According to PBE, Ni₆BGa₂ in P-62m has a mass per unit volume of 8.438 g/cm³, an average nearest-neighbor distance of 2.263 Å, an a-axis lattice constant of 6.421 Å, a c-axis lattice parameter of 2.769 Å and an average nearest-neighbor distance at the 9-coordinate Ga site of 2.467 Å.
According to PBE+D3(BJ), GeSi2O6 in C2 (+2% biaxial strain in the (001) plane, other dimensions held) has a calculated band gap of 4.61 eV.
According to PBEsol, rocksalt scandium monoselenide in Fm-3m (+2.4% strain along the [111] axis, no transverse cell relaxation) has an electronic density of states near the Fermi level (within about 0.2 eV) of 0.608 states/eV per atom, a Fermi-surface average of v_F of 6.475 10⁵ m/s, a total energy per atom referenced to zero strain of 4.332 meV/atom and a longitudinal stress in uniaxial tension (+) or compression (−) of 2.833 GPa.
At the PW91 level, GaB₂As₃ in Imm2 (remark: doubtful) shows an electron effective mass of 0.28 mₑ.